Calculated properties

Q: What does hybrid DFT (HSE06) give for W$_\text{Hf}$ in HfO$_{2}$ in Pca2$_{1}$ (charge -3, spin 1/2, about C1 symmetry, nucleus: Hf with 7 O at 2.04 to 2.51 Å, 2.94 Å from the atom with the most spin) (remark: hardly checked against measurements for such a metal; the electron may be partly the host's own; the isotropic part lacks core polarization)?
A: The ¹⁷⁷Hf Fermi contact hyperfine interaction is -12.8 MHz and the dipolar ¹⁷⁷Hf hyperfine coupling constant T (A∥ = a$_{iso}$ + 2T) is 0.77 MHz.

Task: estimate the r2SCAN on HSE06 geometries result for Co$_\text{Hf}$ in ZrHfO$_{4}$ in Pc (polar orthorhombic phase, Hf and Zr in alternate (001) planes, charge 0, spin 5/2, about C1 symmetry, nucleus: Hf with 7 O at 2.01 to 2.35 Å, 3.97 Å from the atom with the most spin) (remark: hardly checked against measurements for such a metal; a lower, rearranged state exists; the isotropic part lacks core polarization).
Answer: ¹⁷⁷Hf Fermi contact hyperfine interaction -2.04 MHz and dipolar ¹⁷⁷Hf hyperfine coupling constant T (A∥ = a$_{iso}$ + 2T) -0.07 MHz

Q: What does r2SCAN on HSE06 geometries give for substitutional vanadium on the Hf site in zircon-type HfSiO$_{4}$ (charge -1, spin 1, about Cs symmetry, nucleus: Hf with 8 O at 2.10 to 2.29 Å, 3.52 Å from the atom with the most spin) (remark: hardly checked against measurements for such a metal; the isotropic part lacks core polarization)?
A: The ¹⁷⁷Hf Fermi contact hyperfine interaction is 3.10 MHz and the dipolar ¹⁷⁷Hf hyperfine coupling constant T (A∥ = a$_{iso}$ + 2T) is 0.20 MHz.